Calculations on CeZr2MoO8 [Cmmm] with r²SCAN+U yield a V/N of 13 Å^3/atom.
With DFT-r2SCAN, we obtain for Cu3SiSeS3 [Cm] a V/N of 18 Å^3/atom.
With r²SCAN+U, we obtain for Sr3CuMnO6 [C2/c] a V/N of 13 Å^3/atom.
Calculations on V4Ru3Pt2 [C2/m] with DFT-r2SCAN yield a V/N of 14 Å^3/atom.
Calculations on ScMg3Pt12 [P4/mmm] with DFT-r2SCAN yield a V/N of 15 Å^3/atom.
Calculations on Ca2NiCu3Ge4 [P-4m2] with DFT-r2SCAN yield a V/N of 17 Å^3/atom.
Calculations on NiIr3 [R-3m] with DFT-r2SCAN yield a V/N of 13 Å^3/atom.
With r²SCAN+U, we obtain for ordered Sr1.25Ca0.75MnFeO6 [Cm] a V/N of 11 Å^3/atom.
With r²SCAN+U, we obtain for Ag2MgCoF6 [P21/c] a V/N of 12 Å^3/atom.
With DFT-r2SCAN, we obtain for Ba6MgAg3 [P21/m] a V/N of 45 Å^3/atom.
With DFT-r2SCAN, we obtain for Nb12ZnGa3 [Pmmm] a V/N of 17 Å^3/atom.
Calculations on C4H8AgBF4S2 [P-1] with r²SCAN+rVV10 yield a V/N of 11 Å^3/atom.